First-principles data

- clean (-111)-oriented slab of monoclinic ZrO<sub>2</sub>, reaction Zr(tfac)4* + 4 H* (on O) → Zr vacancy holding 4 H + Zr(tfac)4(g) (tfac = trifluoroacetylacetonate) at a top Zr atom (originally bonded to 6 O), cell area 1.33 nm²: rev-vdW-DF2//r2SCAN+rVV10 (remark: not checked against measurements; a state may be metastable; crowded by its periodic images) desorption energy (E<sub>des</sub>) of the etch product 3.50 eV
- α-AlF<sub>3</sub>(01-12) with an added AlF<sub>3</sub> monomer, reaction Al(tfac)* + 2 F* → AlF2(tfac)(g) (tfac = trifluoroacetylacetonate) at the added Al atom (originally bonded to 5 F), cell area 1.92 nm²: HSE06-D3(BJ)//r2SCAN+rVV10 (remark: not checked against measurements; a state may be metastable) desorption energy (E<sub>des</sub>) of the etch product 2.58 eV
- HfF4(100), reaction Hf(dmae)3* + F* → Hf vacancy + HfF(dmae)3(g) (dmae = 2-dimethylaminoethoxide) at a top Hf atom (originally bonded to 6 F), 1.52 nm² cell: rev-vdW-DF2//r2SCAN+rVV10 (remark: not checked against measurements; a state may be metastable) desorption energy (E<sub>des</sub>) of the etch product 3.27 eV
- GaF3(01-12) at its fivefold site, reaction Ga(NMe3)2* + 3 F* → Ga vacancy + GaF3(NMe3)2(g) at a top Ga atom (originally bonded to 5 F), 2.01 nm² cell: ωB97M-V//r2SCAN+rVV10 (remark: not checked against measurements; a state may be metastable) desorption energy (E<sub>des</sub>) of the etch product 2.83 eV